DFT results

- WS$_2$ (tungsten sulfide), 2D form, two layers, turned 180°, S over S: PBE electron affinity 3.6 eV
- ZrTiSiGe (space group Pm): PBEsol volume 16 Å³/atom
- CdF$_2$ (cadmium fluoride), 2D form, two layers, parallel, F over a deeper F: PET-MAD-S 1.6+D3(BJ) (machine-learned potential) binding energy of the two layers 0.282 J/m²
- ZrSSe, 2D form, two layers, turned 180°, Se over Zr: PBE+D3(BJ) ionization energy 5.8 eV
- Pb2GeSi (space group P-4m2): SevenNet-0 (machine-learned potential) energy of formation 0.5 eV/atom
- PbSe (lead selenide), 2D form, two layers, parallel, Pb over Se: rev-vdW-DF2 binding energy of the two layers 0.164 J/m²
- hcp Hf (space group P63/mmc): SCAN density of states within about 0.4 eV of the Fermi level 0.797 states/eV per atom
- ScBiSe$_2$Te, 2D form: PET-OMAD-S+D3(BJ) (machine-learned potential) energy of formation -0.8 eV/atom